First-principles data

When the point defect Moᵢ in 4H-SiC (net spin 2 μB at charge +2 and 1 μB at charge +1) is calculated with HSE (remark: the spin is unsure), the offset ΔQ of the potential energy curve minima for charge states +2 and +1 is 0.64 amu^½ Å and the largest single-atom relaxation between charge states +2 and +1 is 0.04 angstrom.

When the point defect S_O in InGaZnO₄ (indium gallium zinc oxide) (P2/m, monoclinic) (with its cations ordered, on the O site with 2 Ga + 2 Zn neighbours at a mean 2.03 Å, net spin 1 μB at charge +1 and 0 μB at charge 0, in a metastable form at charge 0) is calculated with HISS (remark: one charge is never the lowest (negative U)), the offset ΔQ of the potential energy curve minima for charge states +1 and 0 is 2.70 amu^½ Å and the largest single-atom relaxation between charge states +1 and 0 is 0.21 angstrom.

When the point defect Cu_Si in alpha-quartz SiO₂ (net spin 4 μB at charge +1 and 3 μB at charge 0) is calculated with r²SCAN (remark: the same atoms are lower as another defect; one charge would lose its carrier to a band), the offset ΔQ of the potential energy curve minima for charge states +1 and 0 is 0.98 amu^½ Å and the largest single-atom relaxation between charge states +1 and 0 is 0.06 angstrom.

We ran HISS on the point defect N_O in β-Ga₂O₃ (C2/m, monoclinic) (on the O site with 3 Ga neighbours at a mean 1.91 Å, net spin 1 μB at charge +4 and 0 μB at charge +3) (remark: it has rearranged away from the named sites; the same atoms are lower as another defect; one charge is never the lowest (negative U); the spin is unsure) and found that its offset ΔQ of the potential energy curve minima for charge states +4 and +3 is 3.27 amu^½ Å and its largest single-atom relaxation between charge states +4 and +3 is 0.32 angstrom.

When the (Cᵢ–Oᵢ) defect complex in Si (net spin 1 μB at charge +1 and 0 μB at charge 0) is calculated with HISS, the offset ΔQ of the potential energy curve minima for charge states +1 and 0 is 0.81 amu^½ Å and the largest single-atom relaxation between charge states +1 and 0 is 0.06 angstrom.

When the (Li_Ga–Hᵢ) defect complex in GaN (gallium nitride) (net spin 1 μB at charge 0 and 0 μB at charge -1) is calculated with DD-r2SCAN, the offset ΔQ of the potential energy curve minima for charge states 0 and -1 is 1.86 amu^½ Å and the largest single-atom relaxation between charge states 0 and -1 is 0.15 angstrom.

When interstitial H near the interface of Al2O3 on As-terminated In0.5Ga0.5As(001) (1.6 Å into the In0.5Ga0.5As from interface 2, the lower As-terminated (001) face of In0.5Ga0.5As against Al2O3, bonded to 1 As at charge +1, bonded to 1 As at charge -1) is calculated with HSE (remark: one site in one model; one charge is only metastable; its depth differs with its charge; this method missed its lab check; includes rebonding), the total mass-weighted displacement, +1/-1 is 14.9 amu^½ Å.

When an O vacancy close to the interface between Al₂O₃ and 4H-SiC(0001) (0.8 Å into the amorphous Al2O3 from interface 1, the Si face, (0001), of 4H-SiC against Al2O3, at a site bonded to 1 Al + 1 Si) is calculated with HSE (remark: one site in one model; includes a wider rearrangement of the stack; a lower structure may be missing; this method missed its lab check; includes rebonding), the total mass-weighted displacement, +2/0 is 14.5 amu^½ Å.